DFT results

crystal; symmetry; system; theory; remark; result
trigonal Nb2N (niobium subnitride); P-31m, #162; W impurity, element-rich limits at μi = μi(pure element) or where a vacancy formation energy reaches zero, other compounds neglected; PBEsol on r2SCAN geometries; "not checked against measurements; a lower, disordered structure isn't counted; this route is in doubt"; "activation energy for interstitial diffusion at equilibrium under Nb-rich conditions, referenced to the most stable site 7.61 eV; activation energy for interstitial diffusion at equilibrium under N-rich conditions, referenced to the most stable site 9.22 eV"
α-cristobalite SiO2(101) with 4.9 single silanols per nm²; -; "reaction O-Hf(NEtMe)3* + MeOH → O-Hf(NEtMe)2(OMe)* + HNEtMe (co-reactant's ligand exchange; following O-H* + Hf(NEtMe)4 → O-Hf(NEtMe)3* + HNEtMe; the grafted Hf is bonded to one O and one OH of the surface), 1.63 nm² cell"; transition-state theory on ωB97M-V//r2SCAN+rVV10; "r2SCAN+rVV10 missed its lab check on barriers; a barrierless path may exist; the products lie above the transition state"; "log10 k_ads→TS (k in s⁻¹) at 100 °C 10.3; log10 k_ads→TS (k in s⁻¹) at 200 °C 10.9; log10 k_ads→TS (k in s⁻¹) at 300 °C 11.2; log10 k_ads→TS (k in s⁻¹) at 400 °C 11.5"
wurtzite gallium mononitride; P6_3mc, #186; B–N defect pair (B_Ga–N_i), charge +1, spin 1, about Cs symmetry, nucleus: Ga with 4 N at 1.96 to 2.03 Å, 3.37 Å from the atom with the most spin; r2SCAN on HSE06 geometries; -; "⁶⁹Ga quadrupole coupling constant -9.51 MHz; ∫(ρ↑ − ρ↓) dV over the atom's Voronoi cell 0.002 electrons"
α-pentatantalum trisilicide; -; at the r2SCAN equilibrium geometry; LAK + Boltzmann transport with a constant mean free path; the same calculation in r2SCAN missed its lab check; "apparent charge-carrier density from the modulus of the mean Hall constant at 295 K 1.35 ×10²² cm⁻³; 295 K Hall mobility per nm of MFP 2.70 cm²/Vs"
bare W(110); -; "C atom (in C6H15O3Si; bonded to 2 H, O and C; C-O 1.43 Å, C-C 1.51 Å) of reacted Si(OEt)4 (split into C6H15O3Si (on W) and C2H5O (on W)), coverage 0.88 per nm²"; r2SCAN ΔSCF on r2SCAN+rVV10 geometries; "not checked against measurements; other products may be lower; the hole is probably overscreened in this small cell"; "core-level C 1s binding-energy shift (relative to C bonded to 2 H, O and C in gaseous Si(OEt)4, after adding the adsorbate-free surface's work function) -0.59 eV; final-state (screening) part of the C 1s shift (relative to C bonded to 2 H, O and C in gaseous Si(OEt)4, after adding the adsorbate-free surface's work function) -1.78 eV"
the gas-phase reaction GeH3(OEt) → GeH4 + MeCHO; -; -; transition-state theory on ωB97M-V//PBE0-D3(BJ); not checked against measurements; "log10 of the first-order rate coefficient at the high-pressure limit, in s⁻¹, at 200 °C -16.4; log10 of the first-order rate coefficient at the high-pressure limit, in s⁻¹, at 300 °C -11.1; log10 of the first-order rate coefficient at the high-pressure limit, in s⁻¹, at 400 °C -7.5"
free-standing (011) slab of polar orthorhombic (Pca21) HfO2 with 6 cation layers; -; polar along c, 1×2 lateral cell, O²⁻ excess on the positive face and equal deficit on the negative face, each 1 per 74 Å²; r2SCAN+rVV10; not checked against measurements; "layer-resolved ECoN, cation layer 1 from the positive (P+) polar surface 5.1; layer-resolved ECoN, cation layer 2 from the positive (P+) polar surface 6.6; layer-resolved ECoN, cation layer 3 from the positive (P+) polar surface 6.8; layer-resolved ECoN, cation layer 4 from the positive (P+) polar surface 6.7; layer-resolved ECoN, cation layer 5 from the positive (P+) polar surface 6.5; layer-resolved ECoN, cation layer 6 from the positive (P+) polar surface 5.0"
the aqueous cleavage of the Si-H bond of Si(NH2)3-H (a cluster model of hydrogen-rich nitride or polysilazane) by OH⁻; -; 3 further explicit waters, etchant at 1 mol/L, associative path; LC-ωPBE-D3(BJ)/SMD//B3LYP-D4; this method missed its lab check; ΔG(separated reactants → product complex) at 25 °C -70.0 kJ/mol